Computed values

CaZn (space group R-3m, #166); PET-OMat-S (machine-learned potential); volume per atom: 30 Å3/atom
NaLiMgZrSe4 (space group P2/m, #10); DFT (PBEsol); longitudinal sound velocity v_l (polycrystalline): 4.237 km s⁻¹; transverse sound velocity v_t of the polycrystalline aggregate: 2.444 km s⁻¹; Θ_D (elastic): 291.0 K